DFT results

Crystal; Space group; Case; Method; RPBE energy relative to the mixture of competing phases [meV atom⁻¹]
Chevrel-phase lead molybdenum sulfide; -; compare: mixture; RPBE against the same mixture; 41
Th4LiSb2Te3; R-3m; compare: mixture; RPBE against the same mixture; 11